crystal; symmetry; system; method; mean distance to the nearest neighbour [Å]; distance between the film's outermost nuclei [Å]; shortest distance between two atoms [Å]
(100)-oriented NbScSi2 surface; No. 31; d_slab = 5.5 Å; PBEsol; 2.503; 3.901; 2.385